First-principles data

DFT (PBEsol) gives tetragonal HfNi2P2 [I4/mmm] an elastic stiffness coefficient c33 of 265.5 GPa, an elastic stiffness coefficient c44 of 21.63 GPa, an isotropic Poisson ratio (VRH) of 0.392, a polycrystalline longitudinal sound velocity of 5.250 km/s, a transverse elastic wave velocity in the polycrystal of 2.210 km/s and a Debye temperature Θ_D from the average sound velocity of 320.1 K.
DFT (PBEsol) predicts that Ta3Nb2 [I4/mmm] has an elastic stiffness coefficient c33 of 283.4 GPa, an elastic stiffness coefficient c44 of 51.46 GPa, an orientationally averaged unscreened plasma frequency of 8.604 eV, a basal-plane Drude plasma energy ħω_p of 8.773 eV, an intraband plasma energy for polarisation parallel to the c axis of 8.256 eV and a ρ_0λ averaged over transport directions of 4.272 10⁻¹⁶ Ω m².
DFT (PBEsol) predicts that tetragonal Mo2Nb [P4/nmm] has an elastic stiffness coefficient c33 of 405.9 GPa, an elastic stiffness coefficient c44 of 80.09 GPa, an orientationally averaged unscreened plasma frequency of 7.252 eV, a basal-plane Drude plasma energy ħω_p of 7.525 eV, an intraband plasma energy for polarisation parallel to the c axis of 6.671 eV and a ρ_0λ averaged over transport directions of 7.579 10⁻¹⁶ Ω m².
HSE06 hybrid DFT gives rhombohedral CrLiSe2 [R3m] an elastic stiffness coefficient c33 of 104.6 GPa, an elastic stiffness coefficient c44 of 3.17 GPa, a maximum local spin moment of 3.132 μ_B and an isotropic Poisson ratio (VRH) of 0.358.